Computed values

| Crystal | Symmetry | Functional | Reciprocal of the direction-averaged inverse hole effective mass [m_0] |
|---|---|---|---|
| Cs2AlF5 | P4/mmm | WC | 3.979 |